With r2SCAN, we obtain for UB6O12 (R-3) a calculated density of 3.02 g/cm3, a ΔE vs. competing phases of 76 meV atom⁻¹ and an E_coh of 6.66 eV/atom.
Calculations on LaBi2O3N (P2_1/m) with r2SCAN+rVV10 yield a calculated density of 8.01 g/cm3, a ΔE vs. competing phases of 211 meV atom⁻¹ and an E_coh of 4.88 eV/atom.
Calculations on ZrIr (P21/m) with r2SCAN yield a calculated density of 12.99 g/cm3, a ΔE vs. competing phases of 30 meV atom⁻¹, an E_coh of 7.35 eV/atom and a total density of states (TDOS) at EF of 0.54 per eV per atom.
Calculations on CdInAsTe (Pmn21) with r2SCAN+rVV10 yield a calculated density of 5.72 g/cm3, a ΔE vs. competing phases of 26 meV atom⁻¹ and an E_coh of 2.79 eV/atom.
With r2SCAN, we obtain for Sc3Hf4N8 (R-3m) a calculated density of 8.74 g/cm3, a ΔE vs. competing phases of 73 meV atom⁻¹, an E_coh of 7.02 eV/atom and a total density of states (TDOS) at EF of 0.11 per eV per atom.
With r2SCAN+D4, we obtain for skippenite (Bi2TeSe2) (R-3m) a calculated density of 7.48 g/cm3 and a ΔE vs. competing phases of 41 meV atom⁻¹. When it is measured, the density is 7.94 g/cm³ (tetradymite structure, from X-ray cell).
Calculations on KPd2 (Cmcm) with r2SCAN yield a calculated density of 6.10 g/cm3, a ΔE vs. competing phases of -64 meV atom⁻¹, an E_coh of 3.08 eV/atom and a total density of states (TDOS) at EF of 0.43 per eV per atom.
With r2SCAN, we obtain for Ba2IF3 (P4/nmm) a calculated density of 5.07 g/cm3, a ΔE vs. competing phases of 10 meV atom⁻¹ and an E_coh of 5.01 eV/atom.
With r2SCAN, we obtain for Ni8Zn3Ga3Sn10 (R3m) a calculated density of 8.02 g/cm3, a ΔE vs. competing phases of 39 meV atom⁻¹, an E_coh of 3.63 eV/atom and a total density of states (TDOS) at EF of 0.34 per eV per atom.
Calculations on Ca2DyNbO6 (Pc) with r2SCAN yield a calculated density of 5.51 g/cm3 and a ΔE vs. competing phases of 19 meV atom⁻¹.
Calculations on PtTe (R-3m) with rev-vdW-DF2 yield a calculated density of 11.57 g/cm3, a ΔE vs. competing phases of -6 meV atom⁻¹ and a total density of states (TDOS) at EF of 0.49 per eV per atom.
Calculations on CeThO4 (P-3m1) with r2SCAN+rVV10 yield a calculated density of 8.71 g/cm3, a ΔE vs. competing phases of 59 meV atom⁻¹ and an E_coh of 7.63 eV/atom.
Calculations on La5Os2Si2Sb2O3Br (Amm2) with r2SCAN+rVV10 yield a calculated density of 7.55 g/cm3, a ΔE vs. competing phases of 30 meV atom⁻¹, an E_coh of 6.33 eV/atom and a total density of states (TDOS) at EF of 0.29 per eV per atom.
With r2SCAN+rVV10, we obtain for Tb19As7Se18 (P1) a calculated density of 6.80 g/cm3 and a ΔE vs. competing phases of 27 meV atom⁻¹.
Calculations on Ca2Fe2O5 (P-3m1) with r2SCAN+U yield a calculated density of 3.93 g/cm3 and a ΔE vs. competing phases of 70 meV atom⁻¹. In the lab, Ca2Fe2O5 (srebrodolskite, Pnma) shows a density of 4.03 g/cm³ (calculated from X-ray cell).
Calculations on CaCu2O2 (I41/amd) with r2SCAN yield a calculated density of 5.07 g/cm3, a ΔE vs. competing phases of 71 meV atom⁻¹ and an E_coh of 4.65 eV/atom.